Simulation summary

TASK predicts that MgIn2GeN4 (I-42m) has an electron band mass of 0.17 mₑ.

rev-vdW-DF2 gives CuAgSe6 (C2/m) ((100) in-plane biaxial strain of +1%) an average DOS within approximately ±0.2 eV of the Fermi level of 0.352 states/eV per atom, an elastic strain energy of 0.661 meV per atom and a mean in-plane stress (negative in compression) of 0.444 GPa.

PET-OMat-S (machine-learned potential) predicts that Al6RhCoW4 (P-3m1) has a cell volume per atom of 14.2 A^3/atom.

r2SCAN meta-GGA gives Ga3Co4Mo (P4/mmm) a cell volume per atom of 11.8 A^3/atom.

TM predicts that SrMg6Al2 (P4/mmm) (-0.75% biaxial strain in the (001) plane) has a calculated VBM–CBM gap of 0.00 eV.

GGA-PBEsol predicts that Al5Ni4Ru (P4/mmm) (+1.5% strain applied along the [001] axis) has an average DOS within approximately ±0.2 eV of the Fermi level of 0.423 states/eV per atom, an elastic strain energy of 1.286 meV per atom and an applied uniaxial stress (σ > 0 for tension) of 2.238 GPa.

HSE06 hybrid DFT gives ZnCuIrMg (Pmmm) a calculated VBM–CBM gap of 0.00 eV.

LAK gives W2Hf2N3 (Imm2) (remark: doubtful: it includes the strain energy of another functional's geometry) an enthalpy of formation of -0.80 eV per atom.

EAM (force field) predicts that TaAg5 (P-62m) has a cell volume per atom of 17.4 A^3/atom.

PET-MAD-S 1.6 (machine-learned potential) predicts that güggenite (Cu2MgO3) (+4.5% [001]/[010] shear strain) has an elastic strain energy of 2.446 meV per atom and a shear stress of 1.749 GPa.

HSE06 hybrid DFT gives Cu2ZnCdGa2S6 (P1) (-2.4% biaxial strain in the (001) plane) a calculated VBM–CBM gap of 1.68 eV.

r2SCAN meta-GGA predicts that SnSi5N8 (Pm) has a directional harmonic mean hole mass ⟨1/m_h*⟩⁻¹ of 1.218 mₑ and a median optical excitation energy of 9.907 eV.

MACE-MPA-0 (machine-learned potential) gives PtPd5C2 (C2) a cell volume per atom of 13.6 A^3/atom.

DFT-LDA predicts that SnOs2Zr (Fm-3m) has a lowest q = 0 optical phonon frequency ν_opt (minus sign if imaginary) of 168.2 cm⁻¹.

EAM (force field) predicts that Al5NiCoTa (Pmm2) (remark: doubtful: it relaxed to a cell whose proportions differ from the given one's by over 8%) has an isotropic shear modulus μ (Hill approximation) of 31.30 GPa, a polycrystalline Young's modulus (Hill) of 84.68 GPa, a VRH Poisson's ratio of 0.353, a longitudinal sound speed in the polycrystalline material of 4.825 km/s, a S-wave velocity of the polycrystalline material of 2.300 km/s and a Debye characteristic temperature from elastic data of 310.9 K.

LAK predicts that Ni2GeSi (P21/m) ((001) in-plane biaxial strain of +1%) has an average DOS within approximately ±0.2 eV of the Fermi level of 0.252 states/eV per atom.

TASK gives Hg3BeSeTe3 (Amm2) a calculated direct band gap of 0.608 eV.

r2SCAN meta-GGA predicts that β-MgMoO4 (C2/m) (-2.25% biaxial strain in the (001) plane) has an elastic strain energy of 8.433 meV per atom and a mean in-plane stress (negative in compression) of -4.180 GPa.

SevenNet-0 (machine-learned potential) predicts that PdGd4O7 (C2/m) has an enthalpy of formation of -2.96 eV per atom.

GAM predicts that Zr5B4 (R-3m) (at the lattice parameters of Zr5C4) has a calculated VBM–CBM gap of 0.00 eV.

HSE06 hybrid DFT gives AlPt7 (Fm-3m) (under 4 GPa) a calculated VBM–CBM gap of 0.00 eV.

MACE-MPA-0 (machine-learned potential) predicts that PbNb5 (Cmmm) ((010) in-plane biaxial strain of -0.5%) has a cell volume per atom of 19.0 A^3/atom.

EAM (force field) predicts that FePdNi (P-6m2) has a cell volume per atom of 12.7 A^3/atom.

GGA-PBEsol gives CuCoSb3 (P63mc) a calculated VBM–CBM gap of 0.00 eV.

r2SCAN meta-GGA predicts that TaAsP (P2/c) has a Ta-site bond length averaged over the 8 nearest neighbours of 2.652 Å.

PET-OMAD-S (machine-learned potential) predicts that Cd2SeTe (P3m1) (+3% biaxial strain in the (11-20) plane) has a cell volume per atom of 32.0 A^3/atom.

vdW-DF-cx gives AuRhV (I4mm) an average DOS within approximately ±0.2 eV of the Fermi level of 0.933 states/eV per atom and an average electron speed at the Fermi level of 2.243 10⁵ m/s.

SevenNet-l3i5+D3(BJ) (machine-learned potential) gives CdCaAs (C2/m) an isotropic shear modulus μ (Hill approximation) of 18.97 GPa, a polycrystalline Young's modulus (Hill) of 50.24 GPa, a VRH Poisson's ratio of 0.324, a longitudinal sound speed in the polycrystalline material of 3.818 km/s, a S-wave velocity of the polycrystalline material of 1.947 km/s and a Debye characteristic temperature from elastic data of 221.7 K.

DFT-LDA predicts that 2H-WTe2 (P63/mmc) (at 1 GPa) (remark: doubtful) has a directional harmonic mean hole mass ⟨1/m_h*⟩⁻¹ of 1.268 mₑ.

HSE06 hybrid DFT predicts that TaZrK2O6 (Fm-3m) ((001) in-plane biaxial strain of +1.5%) has a calculated VBM–CBM gap of 0.00 eV.

PET-MAD-S 1.6 (machine-learned potential) predicts that PtNa2F6 (P-3m1) has an enthalpy of formation of -2.25 eV per atom.

B3PW91 predicts that Ga3InP2Sb2 (Cmm2) (+3% strain applied along the [100] axis) has a calculated direct band gap of 0.865 eV.